Crystal	Symmetry	System	Theory	DOS near EF (about ±0.4 eV) [states/eV per atom]
Ta2NbN3	Imm2	Imm2 ordered phase, 50% dissimilar pairs	PBEsol	0.082
Co3NiSi8	Cmmm	-	LDA (VWN)	0.259